- GeSc2Se2Te2 (space group I-4m2), +1.6% equibiaxial strain in (001): r²SCAN cell volume per atom 27 Å³/atom
- ScGaO3 (space group I4/mcm): GGA-PBE lowest zone-center optical phonon frequency (negative if imaginary) -364.4 cm-1